DFT results

When a (010)-oriented freestanding β-Ga₂O₃ (C2/m) film 10 cation layers thick (2 O removed from each face of the 69 Å² slab cell with 2 F added for each one, indexed using cell edges of 12.2, 3.0 and 5.8 Å) is calculated with r²SCAN+rVV10 (remark: not checked against measurements), the layer-averaged bond length for cation layer 7 (layer 1 at the face with the higher vacuum level) is 1.929 angstrom, the layer-averaged bond length for cation layer 8 (layer 1 at the face with the higher vacuum level) is 1.925 angstrom, the layer-averaged bond length for cation layer 9 (layer 1 at the face with the higher vacuum level) is 1.935 angstrom and the layer-averaged bond length for cation layer 10 (layer 1 at the face with the higher vacuum level) is 1.892 angstrom. We ran DFT (r2SCAN) on an O atom (bonded to 2 In and 1 Ga; 3.85 Å from the defect) at an O vacancy (charge +2; the missing O was bonded to 1 In and 2 Ga; nearest metals Ga at 2.1 Å, In at 2.3 Å, Ga at 2.8 Å, In at 3.4 Å and Ga at 3.4 Å) in amorphous ternary oxide containing indium and gallium in a mole ratio of 3 to 1 (remark: such values missed their lab check; a learned potential made the glass; includes a lasting rearrangement of the glass) and found that its ¹⁷O quadrupolar coupling constant C_Q is 5.17 MHz and its asymmetry parameter η of the electric field gradient tensor is 0.49.